compound  system  method  remark  result
H$_{2}$O$_{2}$/F⁻ oxidation of the Ge-Ge bond in GeH$_{2}$(GeH$_{3}$)-GeH$_{3}$, a cluster model of germanium, in water  3 more explicit waters, c(etchant) = 1 mol/L, etchant preassembled, oxidation in one step  LC-ωPBE-D3(BJ)/SMD//B3LYP-D4  this method missed its lab check  Gibbs energy of the transition state relative to the separated reactants (2 Ge-O bonds form, Ge-Ge breaks, O-O breaks and H transfer, 25 °C) 191.7 kJ mol⁻¹
aqueous-phase Si–N bond scission via acidic hydrolysis with H$_{3}$O⁺ at the SiF$_{2}$-NH site of a SiF$_{2}$NH(SiH$_{2}$NH) ring cluster representing silicon nitride  3 additional explicit water molecules, 1 M etchant, direct pathway without adduct formation  DLPNO-CCSD(T)/CBS//B3LYP-D4 plus ωB97M-V/SMD solvation  this method missed its lab check; no saddle was found, so a constrained structure stands in for it  Gibbs energy of activation Δ‡G at 25 °C referenced to the separated reactants (Si–O bond making, Si–N bond breaking, hydrogen transfer) 39.0 kJ mol⁻¹
the aqueous cleavage of the Si-Cl bond of Si(SiH3)3-Cl (a cluster model of silicon after a halogen's etch) by OH⁻  no further explicit waters, etchant at 1 mol/L, direct path with no adduct  ωB97M-V/C-PCM//B3LYP-D4  this method missed its lab check; no saddle was found, so a constrained structure stands in for it; with so few waters the separated reactants lie too high, so the etchant seems too reactive  free-energy barrier from the separated reactants for Si–O bond formation and Si–Cl bond cleavage at 25 °C 16.4 kJ mol⁻¹
the aqueous cleavage of the Al-N bond of Al(NH2)2(NH3)-NHAl(NH2)2(NH3) (a cluster model of AlN) by OH⁻  3 further explicit waters, etchant at 1 mol/L, hydrolysis  PBE0-D3(BJ)/SMD//B3LYP-D4  this method missed its lab check; includes the metal's uptake of water; the metal may hold too few waters; forms with a further bridge, which can be much lower, were left out  activation free energy ΔG‡ for breaking the Al-N bond at 25 °C (referenced to infinitely separated reactants) -76.3 kJ mol⁻¹; ΔG$_{PC}$ relative to isolated reactants (T = 25 °C) -107.6 kJ mol⁻¹
acid hydrolysis of the Ta–O bond in the Ta$_{2}$O$_{5}$ cluster model TaO(OH)$_{2}$-OTaO(OH)$_{2}$ by aqueous H$_{3}$O⁺  reactants plus 6 explicit H2O, etchant conc. 1 M, hydrolysis route  ωB97M-V/C-PCM//B3LYP-D4  this method missed its lab check; includes the metal's uptake of water; the metal may hold too few waters; forms with a further bridge, which can be much lower, were left out  activation free energy ΔG‡ for breaking the Ta-O bond at 25 °C (referenced to infinitely separated reactants) -88.3 kJ mol⁻¹; ΔG$_{PC}$ relative to isolated reactants (T = 25 °C) -133.8 kJ mol⁻¹
reaction in water in which H$_{2}$O$_{2}$ oxidizes the Si–H bond of Si(SiH$_{3}$)$_{3}$–H (a molecular model of silicon)  concerted (one-step) oxidation with 1 M etchant and no further explicit water molecules  DLPNO-CCSD(T)/CBS//B3LYP-D4 plus ωB97M-V/SMD solvation  this method missed its lab check; a closed shell was kept, though an open one is lower  Gibbs energy of the transition state relative to the separated reactants (Si-O forms, H-O forms, Si-H breaks, O-O breaks and H transfer, 25 °C) 136.0 kJ mol⁻¹
oxidation of the Ge–H bond in the SiGe cluster model GeH$_{2}$(SiH$_{3}$)–H by H$_{2}$SO$_{5}$ in aqueous solution  3 more explicit waters, c(etchant) = 1 mol/L, etchant preassembled, oxidation in one step  ωB97M-V/SMD//B3LYP-D4  this method missed its lab check; probably too high, as this functional overestimates saddles with a long O-O bond  Gibbs energy of the transition state relative to the separated reactants (Ge-O forms, H-O forms, Ge-H breaks, O-O breaks and H transfer, 25 °C) 133.3 kJ mol⁻¹